Task: estimate the r2SCAN+D3(BJ) result for C3H9ClSi (#11) (+1% biaxial strain in the (100) plane).
Answer: energy relative to the unstrained cell 0.113 meV/atom and mean in-plane stress, positive in tension 0.154 GPa

Q: What does r2SCAN+D3(BJ) give for Sn2TaS2Se4 (#12) (+0.75% shear strain between [010] and [100])?
A: The density of states within about 0.2 eV of the Fermi level is 0.184 states/eV per atom, the energy relative to the unstrained cell is 0.088 meV/atom and the shear stress is 0.156 GPa.